Calculated properties

Q: What does LDA give for O_i^{0} in B3 ZrC (32-atom cell, C-rich growth conditions)?
A: The ΔEf is -2.58 eV.

Task: estimate the r²SCAN result for V_Cu^{0} in tetragonal IrCuAl4 (I422) (24-atom supercell, referenced to the pure elements).
Answer: ΔEf 1.09 eV

Task: estimate the PET-OMat-S (machine-learned potential) result for Vac_W^{0} in hexagonal WVS4 (P-6m2) (24-atom supercell, referenced to the pure elements) (remark: doubtful: it includes the strain energy of another functional's geometry).
Answer: ΔEf 6.13 eV

Q: What does PET-OMat-S (machine-learned potential) give for Hg_Te^{0} in trigonal Hg3S2Te (P3m1) (24-atom supercell, referenced to the pure elements)?
A: The ΔEf is 0.96 eV.

Q: What does LDA give for a neutral Cu interstitial in 1T-SnSe2 (P-3m1) (27-atom cell, Se-rich)?
A: The ΔEf is 0.29 eV.

Task: estimate the PBEsol result for V_O^{0} (next to 2 Ti) in tetragonal Sr2NbTiO6 (P4/mmm) (30-atom supercell, referenced to the pure elements).
Answer: ΔEf 6.07 eV

Task: estimate the r²SCAN result for V_N^{0} (site 1 of 3) in rhombohedral Sc4InN5 (R-3m) (30-atom supercell, referenced to the pure elements).
Answer: ΔEf 4.18 eV

Task: estimate the optB88-vdW result for a neutral Si vacancy in Pt3Pd3GeSi2 (P31m) (27-atom cell, from the pure elements) (remark: doubtful: it includes the strain energy of another functional's geometry).
Answer: ΔEf 2.57 eV

Task: estimate the PET-OMat-S (machine-learned potential) result for V_Ga^{0} in trigonal ScGaN2 (P3m1) (36-atom supercell, referenced to the pure elements).
Answer: ΔEf 6.59 eV

Q: What does SCAN give for V_Al^{0} (6-fold site) in theta-Al2O3 (C2/m) (30-atom cell, Al-rich growth conditions) (remark: doubtful: it includes the strain energy of another functional's geometry)?
A: The ΔEf is 13.46 eV.

Task: estimate the r²SCAN result for V_Si^{0} (site 3 of 6) in triclinic SiGe (P1) (24-atom cell, Si-rich growth conditions) (remark: doubtful: it includes the strain energy of another functional's geometry).
Answer: ΔEf 3.04 eV

Q: What does SCAN give for Na_Nb^{0} in rhombohedral Na2TaNbO6 (R-3) (40-atom supercell, referenced to the pure elements) (remark: doubtful: it includes the strain energy of another functional's geometry)?
A: The ΔEf is 13.99 eV.

Q: What does MACE-MPA-0 (machine-learned potential) give for V_Fe^{0} (next to 8 Fe) in D03 Fe3Al (32-atom cell, Al-rich growth conditions)?
A: The ΔEf is 2.00 eV.

Task: estimate the PET-OMAD-S (machine-learned potential) result for Mo_i^{0} in monoclinic W2Mo2S7Te (Cm) (24-atom supercell, referenced to the pure elements) (remark: doubtful: it includes the strain energy of another functional's geometry).
Answer: ΔEf 1.44 eV

Task: estimate the PET-OMat-S (machine-learned potential) result for a neutral Sb-on-Al antisite in InAlNSb (P3m1) (36-atom cell, from the pure elements).
Answer: ΔEf 1.87 eV

Q: What does PBE give for Se_i^{0} in monoclinic Zr2Sn2S7Se (Cm) (24-atom supercell, referenced to the pure elements)?
A: The ΔEf is 0.59 eV.

Q: What does PBE give for V_Sc^{0} in C15 ScCo2 (24-atom cell, Co-rich growth conditions)?
A: The ΔEf is 1.58 eV.

Task: estimate the PBEsol result for V_O^{0} (next to 1 Mg and 3 Zn) in trigonal MgZnO2 (P3m1) (32-atom supercell, referenced to the pure elements).
Answer: ΔEf 4.45 eV

Q: What does PET-OMat-S (machine-learned potential) give for a neutral Pt-on-Pd antisite in Fe6PtPd (P4/mmm) (32-atom cell, from the pure elements)?
A: The ΔEf is -0.59 eV.

Task: estimate the LDA result for H_i^{0} in B3 TiC (32-atom cell, Ti-rich growth conditions).
Answer: ΔEf -0.54 eV

Task: estimate the r²SCAN result for a neutral Ga vacancy (next to 2 S and 2 Te) in Ga2Te2S (Cc) (40-atom cell, from the pure elements) (remark: doubtful: it includes the strain energy of another functional's geometry).
Answer: ΔEf 2.57 eV

Q: What does PBEsol give for V_Bi^{0} in hexagonal BiPd (P63/mmc) (32-atom cell, Pd-rich growth conditions)?
A: The ΔEf is 1.66 eV.

Task: estimate the r²SCAN+D3(BJ)-ATM result for V_O^{0} (site 3 of 3) in orthorhombic SiO2 (Ima2) (36-atom cell, Si-rich growth conditions) (remark: doubtful: it includes the strain energy of another functional's geometry).
Answer: ΔEf 1.30 eV

Task: estimate the PET-OMAD-S (machine-learned potential) result for V_Si^{0} (site 2 of 4) in orthorhombic TiTaSi4 (Amm2) (30-atom supercell, referenced to the pure elements).
Answer: ΔEf 0.27 eV

Q: What does PBEsol give for V_Ga^{0} in tetragonal FeGa2Te4 (P-42m) (28-atom supercell, referenced to the pure elements) (remark: not the ground state)?
A: The ΔEf is 1.40 eV.

Task: estimate the PET-MAD-S 1.6 (machine-learned potential) result for V_C^{0} (next to 2 Nb and 4 Ta) in monoclinic Ta3Nb3C2N4 (Cm) (36-atom supercell, referenced to the pure elements).
Answer: ΔEf 0.68 eV

Q: What does PBE give for Si_i^{0} in trigonal Ge2Si (P3m1) (36-atom cell, Si-rich growth conditions)?
A: The ΔEf is 3.50 eV.

Task: estimate the r²SCAN+D3(BJ) result for V_Se^{0} (next to 6 Sb) in monoclinic BiSb3Se3Te3 (Cm) (30-atom supercell, referenced to the pure elements).
Answer: ΔEf 2.00 eV

Task: estimate the PBEsol result for S_Mo^{0} in orthorhombic MoReS2Te2 (Imm2) (24-atom supercell, referenced to the pure elements).
Answer: ΔEf 3.15 eV

Task: estimate the PBEsol result for Mo_W^{0} in tetragonal WMoO6 (P4cc) (32-atom supercell, referenced to the pure elements).
Answer: ΔEf 0.94 eV

Task: estimate the PBE+D3(BJ) result for a neutral Te interstitial in WSTe (P3m1) (36-atom cell, from the pure elements).
Answer: ΔEf 2.23 eV

Q: What does LDA give for V_Si^{0} (site 2 of 4) in trigonal PbGeSi4 (P3m1) (24-atom supercell, referenced to the pure elements) (remark: doubtful: it includes the strain energy of another functional's geometry)?
A: The ΔEf is 0.42 eV.